First-principles data

Calculations on MgPt2Ga (P4/mmm) with HSE03 yield an electronic density of states near the Fermi level (within about 0.4 eV) of 0.204 states/eV per atom.

Calculations on the neutral V_Au defect (site 1 of 4) in AuInSn (Cm) (supercell size: 36 atoms, reference: pure elements) with optB88-vdW (remark: doubtful: it includes the strain energy of another functional's geometry) yield an energy of formation of 0.5 eV.

Calculations on the Te_S defect (site 2 of 2) in tantalum disulphide (TaS2) (R-3m) (1/16 substitution) with r²SCAN+D3(BJ) yield a substitutional energy of 1.5 eV.

Calculations on a neutral Ni-on-I antisite in LiNi2IO6 (R3) (40-atom cell) with DFT-HSE06 yield a calculated highest occupied to lowest unoccupied eigenvalue gap of 1.878 eV, a net spin magnetisation per cell of 3 μB and a maximum spin magnetic moment on a single atom of 1.738 μB.

Calculations on the neutral V_Si defect (next to 8 Mo and 2 Ta) in TaMo4Si3 (C2/c) (supercell size: 32 atoms, reference: pure elements) with DFT-HSE06 (remark: doubtful: it includes the strain energy of another functional's geometry) yield an energy of formation of 3.4 eV.

Calculations on the (001) face of ScTi5Co6 (Immm) (slab thickness = 18.9 Å) with DFT-r2SCAN (remark: doubtful) yield an average nearest-neighbor distance ⟨dNN⟩ of 2.539 Å, a separation of the film's two opposite outermost atomic planes of 17.13 Å and a separation of the closest pair of atoms of 2.433 Å.

With DSH, we obtain for the C_N defect in ZnN2F2 (C2/m) (1/14 substitution) a calculated highest occupied to lowest unoccupied eigenvalue gap of 5.696 eV, a net spin magnetisation per cell of 1 μB and a maximum spin magnetic moment on a single atom of 0.192 μB.

With DFT-PBEsol, we obtain for the (101) face of VIr3In2 (P4/mmm) (slab thickness = 11.2 Å) an electronic density of states near the Fermi level (within about 0.2 eV) of 0.666 states/eV per atom.

Calculations on La2FeGe4 (Amm2) with MACE-MPA-0 (machine-learned potential) yield a mean atomic volume of 22 Å3/atom.

With DFT-r2SCAN, we obtain for the As_O defect in LaGaOS2 (Pbcm) (1/8 substitution) a net spin magnetisation per cell of 1 μB and a maximum spin magnetic moment on a single atom of 0.299 μB.

With DFT-HSE06, we obtain for Rb2PbGe2Se4 (C2/m) a mean atomic volume of 30 Å3/atom.

Calculations on the Ga_Zn defect in W2Rh9Zn (P4/mmm) (1/4 substitution) with DFT-PBEsol yield a substitutional energy of -0.8 eV.

Calculations on Ca2PdCuP2 (P-6m2) with r²SCAN+D3(BJ) (remark: doubtful) yield an electronic density of states near the Fermi level (within about 0.4 eV) of 0.241 states/eV per atom.

Calculations on Sr2BiI (R-3m) with DFT-r2SCAN yield a mean atomic volume of 41 Å3/atom.

With DFT-HSE06, we obtain for Pt4Pd5Zn (Pmmm) a calculated E_gap of 0.0 eV.

With WC, we obtain for the (010) face of CaNi2P4 (Fddd) (slab thickness = 4.6 Å) (remark: doubtful: it includes the strain energy of another functional's geometry) a surface energy of 1.2 J m⁻².